| crystal | symmetry | system | functional | remark | result |
|---|---|---|---|---|---|
| PtCuPS2 | Cmc21 | neutral S vacancy (next to 2 Cu and 2 Pt), 30-atom cell, from the pure elements | GAM | doubtful: it includes the strain energy of another functional's geometry | defect formation energy 1.01 eV |
| Sn3Zr2Se10 | C2/m | free-standing 2D crystal, thickness of 2 layers | r2SCAN+D3(BJ) | - | cleavage energy E_cl 0.34 J m-2 |